[r²SCAN] Ca2Y2Zn3 [R-3m]: average Bader volume per Ca atom = 18.1 Å^3, average Bader volume per Y atom = 20.1 Å^3, average Bader volume per Zn atom = 35.5 Å^3
[r2SCAN+rVV10] C14H13N5O5 [P-1]: average Bader volume per C atom = 9.1 Å^3, average Bader volume per H atom = 5.9 Å^3, average Bader volume per O atom = 17.3 Å^3, average Bader volume per N atom = 11.8 Å^3
[r²SCAN] Sc5Mg3 [Cmmm]: average Bader volume per Sc atom = 24.6 Å^3, average Bader volume per Mg atom = 22.7 Å^3
[r²SCAN] V3Ru2Pt3 [Immm]: average Bader volume per V atom = 9.5 Å^3, average Bader volume per Ru atom = 14.7 Å^3, average Bader volume per Pt atom = 18.5 Å^3
[r2SCAN+rVV10] C6H10N4O4 [P-1]: average Bader volume per C atom = 6.9 Å^3, average Bader volume per H atom = 4.5 Å^3, average Bader volume per O atom = 16.0 Å^3, average Bader volume per N atom = 13.1 Å^3
[r²SCAN] La4Al2S [C2/m]: average Bader volume per La atom = 29.1 Å^3, average Bader volume per Al atom = 35.5 Å^3, average Bader volume per S atom = 27.4 Å^3
[r²SCAN] KSr(CO3)F [P-6m2]: average Bader volume per K atom = 20.5 Å^3, average Bader volume per Sr atom = 16.3 Å^3, average Bader volume per C atom = 3.5 Å^3, average Bader volume per O atom = 16.4 Å^3, average Bader volume per F atom = 19.0 Å^3
[r²SCAN] Sc3MgAl2 [P4/mmm]: average Bader volume per Sc atom = 14.1 Å^3, average Bader volume per Mg atom = 16.8 Å^3, average Bader volume per Al atom = 29.6 Å^3
[r²SCAN] NbCrGe [P-62m]: average Bader volume per Nb atom = 15.7 Å^3, average Bader volume per Cr atom = 12.2 Å^3, average Bader volume per Ge atom = 18.7 Å^3
[r²SCAN] NiZn2Al [Pmmn]: average Bader volume per Ni atom = 15.5 Å^3, average Bader volume per Zn atom = 13.8 Å^3, average Bader volume per Al atom = 8.1 Å^3
[r²SCAN] Mg8PtAg2 [C2/m]: average Bader volume per Mg atom = 7.8 Å^3, average Bader volume per Pt atom = 55.7 Å^3, average Bader volume per Ag atom = 48.4 Å^3
[r2SCAN+rVV10] cubic Cs3Sb [Fm-3m]: average Bader volume per Cs atom = 40.1 Å^3, average Bader volume per Sb atom = 67.2 Å^3
[r²SCAN] ScNi3Ga2 [P6/mmm]: average Bader volume per Sc atom = 11.7 Å^3, average Bader volume per Ni atom = 14.6 Å^3, average Bader volume per Ga atom = 13.8 Å^3
[r2SCAN+rVV10] Tl8TeCl6 [R-3]: average Bader volume per Tl atom = 31.5 Å^3, average Bader volume per Te atom = 43.3 Å^3, average Bader volume per Cl atom = 32.2 Å^3
[r²SCAN] HfZrSi4 [Amm2]: average Bader volume per Hf atom = 13.5 Å^3, average Bader volume per Zr atom = 13.7 Å^3, average Bader volume per Si atom = 17.9 Å^3
[r²SCAN] BaMgH4 [Cmcm]: average Bader volume per Ba atom = 26.0 Å^3, average Bader volume per Mg atom = 5.8 Å^3, average Bader volume per H atom = 12.3 Å^3
[r²SCAN] Y6PSe2S3 [C2/m]: average Bader volume per Y atom = 15.5 Å^3, average Bader volume per P atom = 30.4 Å^3, average Bader volume per Se atom = 31.0 Å^3, average Bader volume per S atom = 27.5 Å^3
[r²SCAN] Ba3Sr8Ca3 [C2/m]: average Bader volume per Ba atom = 53.1 Å^3, average Bader volume per Sr atom = 54.0 Å^3, average Bader volume per Ca atom = 66.4 Å^3
[r2SCAN+rVV10] Sn2Te5 [C2/m]: average Bader volume per Sn atom = 27.4 Å^3, average Bader volume per Te atom = 38.1 Å^3
[r²SCAN] Co5Ga6 [Immm]: average Bader volume per Co atom = 12.2 Å^3, average Bader volume per Ga atom = 12.6 Å^3
[r2SCAN+rVV10] La2SnTe5 [Pbam]: average Bader volume per La atom = 22.9 Å^3, average Bader volume per Sn atom = 21.7 Å^3, average Bader volume per Te atom = 36.9 Å^3
[r²SCAN] double perovskite Ca2LuTaO6: average Bader volume per Ca atom = 11.8 Å^3, average Bader volume per Lu atom = 11.5 Å^3, average Bader volume per Ta atom = 8.9 Å^3, average Bader volume per O atom = 14.0 Å^3
[r²SCAN] Ra2AgScO4 [P4/mmm]: average Bader volume per Ag atom = 28.1 Å^3, average Bader volume per Ra atom = 27.9 Å^3, average Bader volume per Sc atom = 8.3 Å^3, average Bader volume per O atom = 13.9 Å^3
[r²SCAN] Ca2AuGa3 [Cm]: average Bader volume per Ca atom = 14.0 Å^3, average Bader volume per Au atom = 29.9 Å^3, average Bader volume per Ga atom = 23.0 Å^3
[r2SCAN+rVV10] La4SiTeS2 [P2/m]: average Bader volume per La atom = 23.5 Å^3, average Bader volume per Si atom = 36.0 Å^3, average Bader volume per Te atom = 39.6 Å^3, average Bader volume per S atom = 29.9 Å^3
[r²SCAN] Ru3PtAl4 [Pmmm]: average Bader volume per Ru atom = 21.8 Å^3, average Bader volume per Pt atom = 22.7 Å^3, average Bader volume per Al atom = 4.9 Å^3
[r²SCAN] Mg2Co2P [P4/mbm]: average Bader volume per Mg atom = 5.8 Å^3, average Bader volume per Co atom = 18.5 Å^3, average Bader volume per P atom = 21.0 Å^3
[r2SCAN+rVV10] C8H24AsGaSi2 [P-1]: average Bader volume per Ga atom = 14.9 Å^3, average Bader volume per Si atom = 5.8 Å^3, average Bader volume per C atom = 14.2 Å^3, average Bader volume per As atom = 32.5 Å^3, average Bader volume per H atom = 7.3 Å^3
[r²SCAN] La2MgGa2 [P4/mbm]: average Bader volume per La atom = 26.4 Å^3, average Bader volume per Mg atom = 16.6 Å^3, average Bader volume per Ga atom = 33.0 Å^3
[r²SCAN] Au7Sn5 [P-1]: average Bader volume per Au atom = 22.9 Å^3, average Bader volume per Sn atom = 21.1 Å^3
[r²SCAN] Gd2Fe17N3 [R-3m]: average Bader volume per Gd atom = 16.2 Å^3, average Bader volume per Fe atom = 12.6 Å^3, average Bader volume per N atom = 10.1 Å^3
[r²SCAN] Sr2AuZn4Si3 [P-4m2]: average Bader volume per Sr atom = 18.1 Å^3, average Bader volume per Au atom = 24.9 Å^3, average Bader volume per Zn atom = 16.0 Å^3, average Bader volume per Si atom = 22.8 Å^3